Simulation summary

Formula & Symmetry & Functional & Average volume per atom [A^3/atom] \\
\hline
Zn4SeTe3 & Pmm2 & Stillinger-Weber (force field) & 26.9 \\